| Crystal | Symmetry | System | Theory | HSE06+G0W0 band gap [eV] | Smallest same-spin direct gap from G0W0 on top of HSE06 [eV] | CBM exchange splitting (G0W0, HSE06 starting point) [eV] | Valence band edge spin splitting (HSE06+G0W0) [eV] |
|---|---|---|---|---|---|---|---|
| cadmium vanadium fluoride CdVF4 | P21/c, no. 14 | start: HSE06 | G₀W₀@HSE06 | 3.35 | 3.39 | 0.09 | 4.92 |
| CrSbO4 | I41md, no. 109 | start: HSE06 | G₀W₀@HSE06 | 3.32 | 3.94 | 0.00 | 0.00 |